Simulation summary

Ca2As2O7 (space group C2/c) was studied in r²SCAN, where its E_form equals -2.27 eV per atom.
Within r²SCAN, Pd2FeAl (space group I4/mmm) is found to have an E_form of -0.50 eV per atom.
Within r²SCAN, Ni2UP2 (space group I4/mmm) (no spin) is found to have an E_form of -0.77 eV per atom.
Within r²SCAN, MgGa2GeN4 (space group I-42m) is found to have an E_form of -0.66 eV per atom.